DFT results

C₉H₁₂N₂O₄ (P2₁) by r2SCAN+rVV10 → C 2p orbital occupancy per atom 2.8, centroid of the occupied C 2p PDOS (E_VBM = 0) -4.24 eV, H 1s orbital occupancy per atom 0.6, centroid of the occupied H 1s PDOS (E_VBM = 0) -5.43 eV, O 2p orbital occupancy per atom 4.6, centroid of the occupied O 2p PDOS (E_VBM = 0) -3.23 eV
RhPd₂Sb₆ (P3̄1m) by r²SCAN → Sb 5p orbital occupancy per atom 3.2, DOS-weighted average of E − E_F over occupied Sb 5p states -3.14 eV
Mg₅Ga₂Sn₂ (Cmce) by r²SCAN → Sn 5p orbital occupancy per atom 3.4, DOS-weighted average of E − E_F over occupied Sn 5p states -2.40 eV
Cs₆AtBr₅ (C2/m) by r2SCAN+rVV10 → Cs 5p orbital occupancy per atom 6.0, centroid of the occupied Cs 5p PDOS (E_VBM = 0) -6.83 eV, At 6p orbital occupancy per atom 5.7, centroid of the occupied At 6p PDOS (E_VBM = 0) -0.07 eV, Br 4p orbital occupancy per atom 5.8, centroid of the occupied Br 4p PDOS (E_VBM = 0) -0.81 eV
HfGa₂Ge (I4/mmm) by r²SCAN → Ge 4s orbital occupancy per atom 1.3, DOS-weighted average of E − E_F over occupied Ge 4s states -8.99 eV, Ge 4p orbital occupancy per atom 2.5, DOS-weighted average of E − E_F over occupied Ge 4p states -4.17 eV
CaC6 (R-3m) by r²SCAN → C 2p orbital occupancy per atom 3.0, DOS-weighted average of E − E_F over occupied C 2p states -7.91 eV
Ba₁₀Bi₇Sb₃O₃₀ (P1̄) by r²SCAN → Sb 5s orbital occupancy per atom 0.7, centroid of the occupied Sb 5s PDOS (E_VBM = 0) -8.37 eV, Sb 5p orbital occupancy per atom 1.1, centroid of the occupied Sb 5p PDOS (E_VBM = 0) -5.05 eV, O 2p orbital occupancy per atom 5.2, centroid of the occupied O 2p PDOS (E_VBM = 0) -2.77 eV
La₂Mg₃Ag₄ (Cmce) by r²SCAN → La 5d orbital occupancy per atom 2.5, DOS-weighted average of E − E_F over occupied La 5d states -1.67 eV, La 4f orbital occupancy per atom 0.1, DOS-weighted average of E − E_F over occupied La 4f states -1.45 eV, Ag 4d orbital occupancy per atom 9.8, DOS-weighted average of E − E_F over occupied Ag 4d states -5.15 eV